Simulation summary

formula & case & theory & remark & electric displacement field in the film's middle [μC/cm²] \\
\hline
tetragonal BaTiO$_3$(001) film (space group P4mm) between two short-circuited RuO$_2$-terminated SrRuO$_3$(001) electrodes & thickness 17 cation planes, terminated by BaO, in-plane biaxial strain -1%, SrRuO$_3$ in the cubic perovskite structure strained to match the ferroelectric, abrupt junctions, single-domain state & r²SCAN+rVV10 & not checked against measurements; sensitive to spin; a band edge is near the Fermi level in r2SCAN+rVV10, so carriers may spill into the film & 26.5 \\